1. bcc Fe (space group Im-3m), +3% biaxial strain in the (111) plane: MEAM (force field) energy difference ΔE with respect to the unstrained lattice 22.93 meV per atom, mean in-plane stress σ∥ (positive = tensile) 9.851 GPa
2. NaLi3Ta2Nb2O12 (space group Cm), +3% biaxial strain in the (001) plane, other dimensions held: PBE energy difference ΔE with respect to the unstrained lattice 11.56 meV per atom, mean in-plane stress σ∥ (positive = tensile) 4.125 GPa
3. Au₂CdLiPt₄ (space group Pmmm), (001) biaxial strain, ε∥ = +2.4%, ε⊥ = 0: PET-MAD-S 1.6 (machine-learned potential) energy difference ΔE with respect to the unstrained lattice 17.98 meV per atom, mean in-plane stress σ∥ (positive = tensile) 7.100 GPa
4. gallium phosphide (space group R3̄m), -0.75% (0001) biaxial strain: MACE-MPA-0 (machine-learned potential) energy difference ΔE with respect to the unstrained lattice 1.411 meV per atom, mean in-plane stress σ∥ (positive = tensile) -1.490 GPa
5. In₂O₄Pb (space group Ama2), applied [001]–[010] shear of +0.75%: PBEsol energy difference ΔE with respect to the unstrained lattice 0.040 meV per atom, shear stress 0.083 GPa
6. BaO₆Ru₂Sr (space group Amm2), +0.5% (010) biaxial strain: SevenNet-l3i5 (machine-learned potential) energy difference ΔE with respect to the unstrained lattice 0.568 meV per atom, mean in-plane stress σ∥ (positive = tensile) 1.376 GPa
7. tetragonal PTO, (110) biaxial strain, ε∥ = +3%, ε⊥ = 0: PBEsol energy difference ΔE with respect to the unstrained lattice 14.08 meV per atom, mean in-plane stress σ∥ (positive = tensile) 5.921 GPa
8. BaPbZr2O6 (space group P4/mmm), +3% uniaxial strain along [110], other dimensions held: PBEsol energy difference ΔE with respect to the unstrained lattice 10.32 meV per atom, uniaxial stress σ (positive in tension) 7.798 GPa